DFT results

Within r2SCAN+rVV10, an Ir(100) substrate with a pseudomorphic Pd coating is found to have a lattice mismatch strain with respect to the film's own fcc (100) (positive for a film in tension) of -1.5 %.

An O atom (of a hydroxyl; neighbours In at 2.19 Å (which has 6 O), In at 2.20 Å (6 O); H at 0.983 Å; 0.98 Å from the defect) at interstitial H (charge +1; as a hydroxyl; nearest metals In at 2.4 Å, In at 2.8 Å, In at 2.8 Å, In at 2.9 Å and Ga at 3.0 Å) in amorphous mixed oxide of indium, gallium and zinc in the atomic proportions 4:1:1 (broadening of 1 eV, energy axis shifted so the ZnO peak matches experiment) was studied in LAK with a full core hole on r2SCAN geometries (remark: not checked against measurements; a learned potential made the glass), where its O K-edge XANES peak height (absolute cross section, peak 1 of 2) equals 0.81 Mb and its peak absorption cross section at the oxygen K edge (2nd peak out of 2) equals 1.26 Mb.

the SiHCH3 adsorbate on Co(0001) was studied in rev-vdW-DF2, where its d_min(Si–Co), adsorbate Si to surface Co equals 2.20 Å, its d_min(H–Co), adsorbate H to surface Co equals 1.54 Å, its d(C–H) in the adsorbate equals 1.10 Å, its d(C–Si) in the adsorbate equals 1.87 Å and its d(Si–H) in the adsorbate equals 1.89 Å.

Within rev-vdW-DF2, the reaction Ru(C2H4)Cp(CO)2* → RuCp(CO)2* + C2H4* on Ru(10-11) (remark: this method puts whole depositions too far uphill; a ligand is bound by another atom than usual) is found to have an energy of reaction with all species adsorbed separately of -0.04 eV.

the breaking of the Al-N bond in [Al(OH)3-NH2]⁻ (a model cluster for AlN under alkaline conditions) by H3PO4 in aqueous solution (3 extra explicit H2O, [etchant] = 1 M, incoming ligand coordinates to the metal first) was studied in r2SCAN-D4/SMD//B3LYP-D4 (remark: this method missed its lab check; the change with temperature is unreliable; the metal has fewer neighbors than in many solids, so may react far more easily than its film; the metal may hold too few waters; ωB97M-V's barriers on metals are below measured ones), where its base-10 logarithm of the per-bond Eyring rate in s⁻¹ at 80 °C and an etchant concentration of 1 mol L⁻¹ equals 9.5 and its base-10 logarithm of the per-bond Eyring rate in s⁻¹ at 160 °C and an etchant concentration of 1 mol L⁻¹ equals 10.4.

the aqueous cleavage of the Ge-Cl bond of Ge(OH)3-Cl by H2O2 (keeping its O-O bond) (3 additional explicit H₂O, etchant at 1 mol L⁻¹, associative reaction path) was studied in ωB97M-V/C-PCM//B3LYP-D4 (remark: this method missed its lab check; the change with temperature is unreliable), where its base-10 logarithm of the per-bond Eyring rate in s⁻¹ at 80 °C and an etchant concentration of 1 mol L⁻¹ equals 4.1.

Within r2SCAN+rVV10, the etch step (*Si)2(*SiH)SiH + H2O(g) + H2O(g) → (*Si)2SiH(OH) + *SiH2 + H2O(g) (H2O breaking the Si-Si dimer bond, with a second H2O as the proton's relay) on H-terminated Si(100)-(2×1), one H per dimer atom (periodic surface cell, 1.18 nm² in area) is found to have a new Si–O bond length in the product of 1.65 Å and a new Si–H bond length in the product of 1.48 Å.

Within ωB97X-D3(BJ), gaseous ZnMe(hmds) (name: (bis(trimethylsilyl)amido)(methyl)zinc) is found to have a stockholder (Hirshfeld) charge on Zn of 0.53 e, a methyl ligand Hirshfeld charge q(Me) of -0.21 e and a Hirshfeld charge on the bis(trimethylsilyl)amido ligand of -0.31 e.

gaseous Al(MeCp)Me2 (name: dimethyl(methylcyclopentadienyl)aluminium) was studied in PBE0-D3(BJ)//ωB97X-D3(BJ) (remark: not checked against measurements), where its IP_vert equals 7.69 eV and its adiabatic ionisation potential (AIP) equals 7.52 eV.

Within r2SCAN with semicore states, an O atom (bonded to 3 Ga at 1.85 to 2.02 Å) in amorphous In-Ga oxide (In:Ga = 1:5) (defect-free, quenched sample 2) (remark: such values missed their lab check; a learned potential made the glass) is found to have an oxygen-17 quadrupolar coupling C_Q of 5.67 MHz.

Within ωB97X-D3(BJ), gaseous RuCp(SiH3)(CO)2⁺ (doublet, cation of: dicarbonyl(cyclopentadienyl)(silyl)ruthenium) is found to have a sum of Hirshfeld atomic spin populations over the silyl ligand of 0.02 and a Hirshfeld spin population on each CO ligand of 0.09.

Within r2SCAN + Boltzmann transport with a constant mean free path, LuPdSn (P-62m, hexagonal) (relaxed using the r2SCAN functional) (remark: this method missed its lab check; so anisotropic that a polycrystal's value can lie far from the mean) is found to have an apparent carrier concentration from the magnitude of the mean Hall coefficient at 295 K of 0.712 ×10²² cm⁻³ and a Hall mobility at 295 K divided by the mean free path in nm of 4.01 cm2/V·s.

Within PBE0-D3(BJ), gaseous Bi(iBu)Cl2 is found to have a d(Bi-C), centre to ligand of 2.245 Å, a d(Bi-Cl), centre to ligand of 2.446 Å, an intrinsic atomic orbital (IAO) charge of the central Bi atom of 1.00 e and a Bader partial charge on the Bi centre of 1.33 e.

Within r2SCAN meta-GGA, a W atom occupying a B lattice site in cubic boron arsenide is found to have a net atomic charge of W from Bader analysis, defect charge state +1 of 0.89 e, a net atomic charge of W from Bader analysis, defect charge state 0 of 0.82 e, a net atomic charge of W from Bader analysis, defect charge state -1 of 0.74 e and a net atomic charge of W from Bader analysis, defect charge state -2 of 0.68 e.

Within LAK, an O vacancy in an O-enriched stack of amorphous SiO2 between Ru(0001) electrodes, 1.1 extra O per nm² (interface #1, 3.8 Å from the electrode's outermost atomic layer, in amorphous SiO2, CN = 2 (Si), 10.5×10¹³/cm²) (remark: one site in one model; only its sign was checked against measurements) is found to have a change in n-type Schottky barrier height, ΔSBH_n (positive with rising EWF) of 0.04 eV.

Within ωB97M-V/SMD//B3LYP-D4 with no outer waters, the [Cu(C6H4O2)(H2O)2] species in an aqueous medium (distorted tetrahedral, doublet, ligand bound by 2 phenolic O; ligand, in any protonation state: catecholate) (remark: a ligand is largely a radical, so the oxidation state is only formal) is found to have a lowest Wiberg bond order from Cu to the ligand's phenolic O of 0.13, a highest Wiberg bond order from Cu to the ligand's phenolic O of 0.14, a smallest Cu–O(water) Wiberg bond index (WBI) of 0.10 and a maximum Cu–OH₂ Wiberg bond index of 0.11.